| compound | space group | system | functional | result | measured |
|---|---|---|---|---|---|
| gamma-Mg2GeO4 | - | - | r2SCAN+rVV10 | bulk modulus 181 GPa | bulk modulus 179 GPa (spinel, single crystal, 298 K, adiabatic) |
| monoclinic Zr8O2N3 | C2/m | (100)-oriented surface | DFT-r2SCAN | surface energy 1.8 J/m2 | - |
| tetragonal La2SnTe | I41/amd | (101)-oriented surface | r2SCAN+rVV10 | surface energy 0.8 J/m2 | - |
| orthorhombic SnGeO4 | Cmmm | - | DFT-HSE06 | volume 11 Å³/atom | - |
| triclinic Sr5Bi3O12 | P-1 | (11-2)-oriented surface | DFT-r2SCAN | surface energy 0.9 J/m2 | - |
| M'-LuTaO4 | - | (010)-oriented surface | the study of adsorption in HSE06 (starting from r2SCAN's structures) | adsorption energy of OH by HSE06 2.32 eV | - |
| orthorhombic K3TeCl | Pnma | - | r2SCAN+rVV10 | bulk modulus 15 GPa | - |
| V2Mn3Ga | Cmmm | - | DFT-r2SCAN | bulk modulus 95 GPa | - |